First-principles data

In experiments on undoped O3SrTi (cubic perovskite, Pm-3m), the band gap is 3.25 eV. At the PBEsol level, Sr-site La in cubic O3SrTi (Pm-3m, cubic) (1 of 8 replaced) shows a calculated largest energy gap near the Fermi level of 2.029 eV and a calculated HOMO-LUMO gap of 0.000 eV.
At the HSE06 level, α-Ge3N4 shows a calculated largest energy gap near the Fermi level of 3.862 eV and a calculated HOMO-LUMO gap of 3.862 eV.
According to PBE, a neutral N-site vacancy (site 1 of 8) in monoclinic ordered Ge2.5Si0.5N4 (Pm, monoclinic) (28-atom host supercell) has a calculated largest energy gap near the Fermi level of 0.764 eV and a calculated HOMO-LUMO gap of 0.000 eV.
At the PET-OMAD-S (machine-learned potential) level, a sheet of Ta3NbS8 (P-3m1) (1 layer) (remark: doubtful: it includes the strain energy of another functional's geometry) shows an E_form of -1.08 eV/atom.
According to revTPSS, a 2D sheet of monoclinic ordered Sn0.75Ge0.25O (P2_1, monoclinic) (1L) (remark: doubtful) has a CBM depth below vacuum of 2.87 eV.
At the LDA level, a 2D sheet of monoclinic SSeSn (C2/m, monoclinic) (N = 2 layers) shows a CBM depth below vacuum of 5.50 eV.
At the PBEsol level, the tetragonal As2CuY (100) surface (P4/nmm, tetragonal) (5.8 Å slab) shows a surface energy σ of 1.37 J/m2.
At the LDA level, the tetragonal Al2As3In (100) surface (I-4m2, tetragonal) (8.2 Å slab) shows an ionization potential of 5.34 eV.
At the PET-OMAD-S+D3(BJ) (machine-learned potential) level, Ga-site Cd in rhombohedral ordered In0.5Ga0.5S (R3m, rhombohedral) (1 of 7 replaced) shows an energy of substitution of 0.41 eV.
At the PBEsol level, the orthorhombic MoTi (010) surface (Cmmm, orthorhombic) (11.6 Å slab) shows an avg. NN distance rNN of 2.641 Å, a film thickness measured between the outermost atomic centers of 9.231 Å and a separation of the closest pair of atoms of 2.639 Å.
At the PBEsol level, Pb substituting for Al in Li2AgAl (F-43m) (1 in 8) shows an energy of substitution of -0.11 eV.
According to PBEsol, Ni-site Fe in monoclinic Al3CoCuNi (C2, monoclinic) (1 of 4 replaced) has a lattice parameter a of 4.085 Å, a unit cell dimension b of 12.30 Å, a unit-cell parameter c of 2.844 Å, an average distance from the dopant site to its 8 nearest neighbors of 2.471 Å and a relative variation of the volume per atom of -0.237 %.
According to PET-OMAD-S (machine-learned potential), SnSi2CGe2 (Imm2) has a bulk modulus B0 of 90 GPa.
According to r²SCAN, tetragonal ordered AcOBr0.75Cl0.25 (I4mm, tetragonal) has a theoretical density of 7.488 g/cm3, an avg. NN distance rNN of 2.780 Å, a lattice parameter a of 6.073 Å, a unit-cell parameter c of 15.00 Å, an average distance from Cl to its 13 nearest neighbors of 3.485 Å and an average distance from Br to its 13 nearest neighbors of 3.510 Å.
At the PBEsol level, trigonal C2SiW (P3m1, trigonal) shows a lattice parameter a of 3.090 Å and a unit-cell parameter c of 5.588 Å.
At the PBEsol level, Cd-site In in a sheet of CdCl2 (with 14.3% indium) shows an out-of-plane distance between the outermost atoms of 2.936 Å, an average distance from the dopant site to its 6 nearest neighbors of 2.755 Å and a per-atom area change ΔA/A0 of 1.622 %.